Compound; Symmetry; System; Method; Remark; Result
antifluorite Mg2Pb; -; +1% uniaxial strain along [110]; EAM (force field); -; "total energy per atom referenced to zero strain -0.057 meV per atom; uniaxial normal stress (compression negative) -0.051 GPa"
NaNiSe2; C2/c; -1% biaxial strain in the (001) plane; PET-OMat-S (machine-learned potential); doubtful: it relaxed to a cell whose proportions differ from the given one's by over 8%; "total energy per atom referenced to zero strain 0.772 meV per atom; average of the two in-plane principal stresses (tension taken as positive) -0.566 GPa"
ordered Hf0.5Ti0.5B; Pmc21; +2% uniaxial strain along [100], other dimensions held; PET-MAD-S 1.6 (machine-learned potential); -; "total energy per atom referenced to zero strain 6.013 meV per atom; uniaxial normal stress (compression negative) 8.050 GPa"
PbZnSSe; P3m1; -1.5% uniaxial strain along [1-100]; MACE-MPA-0+D3(BJ) (machine-learned potential); -; "total energy per atom referenced to zero strain 0.600 meV per atom; uniaxial normal stress (compression negative) -0.465 GPa"
PtNi2; P2/m; +1.5% biaxial strain in the (001) plane, other dimensions held; PET-OMat-S (machine-learned potential); -; "total energy per atom referenced to zero strain 8.377 meV per atom; average of the two in-plane principal stresses (tension taken as positive) 6.805 GPa"
RuAl2; I4/mmm; -1% biaxial strain in the (001) plane; MACE-MPA-0 (machine-learned potential); -; "total energy per atom referenced to zero strain 2.861 meV per atom; average of the two in-plane principal stresses (tension taken as positive) -3.392 GPa"
BaSrZr2O6; Imm2; -2% biaxial strain in the (010) plane; GGA-PBEsol; -; "total energy per atom referenced to zero strain 13.41 meV per atom; average of the two in-plane principal stresses (tension taken as positive) -7.678 GPa"
CSi9; I-4; +1.5% shear strain between [100] and [001]; GFN1-xTB (tight binding); -; "total energy per atom referenced to zero strain 0.946 meV per atom; σ_shear 1.048 GPa"
WSeTe; P3m1; -3.6% biaxial strain in the (0001) plane, other dimensions held; PBE+rVV10L; -; "total energy per atom referenced to zero strain 39.39 meV per atom; average of the two in-plane principal stresses (tension taken as positive) -8.165 GPa"
In2GaAlN4; P21; +3% shear strain between [100] and [010]; GGA-PBEsol; -; "total energy per atom referenced to zero strain 2.479 meV per atom; σ_shear 2.035 GPa"
NaLiAu2Ge2; Imm2; +1.6% biaxial strain in the (100) plane; PET-OMat-S (machine-learned potential); -; "total energy per atom referenced to zero strain 2.023 meV per atom; average of the two in-plane principal stresses (tension taken as positive) 0.819 GPa"
RbTlBi2O4; C2; -2% uniaxial strain along [100]; MACE-MPA-0 (machine-learned potential); -; "total energy per atom referenced to zero strain 0.585 meV per atom; uniaxial normal stress (compression negative) -0.431 GPa"
CdMg4O5; I-4m2; -1.6% biaxial strain in the (001) plane; SCAN; -; "total energy per atom referenced to zero strain 1.946 meV per atom; average of the two in-plane principal stresses (tension taken as positive) -1.513 GPa"
ReMoO6; P4/mmm; +0.8% biaxial strain in the (001) plane; PET-OMat-S (machine-learned potential); -; "total energy per atom referenced to zero strain 3.158 meV per atom; average of the two in-plane principal stresses (tension taken as positive) 4.508 GPa"
GaNbO4; Cmmm; +1% biaxial strain in the (001) plane; GGA-PBE; -; "total energy per atom referenced to zero strain 2.000 meV per atom; average of the two in-plane principal stresses (tension taken as positive) 3.146 GPa"
TiO2; P3121; +0.8% uniaxial strain along [1-100]; MACE-MPA-0 (machine-learned potential); -; "total energy per atom referenced to zero strain 0.159 meV per atom; uniaxial normal stress (compression negative) 0.323 GPa"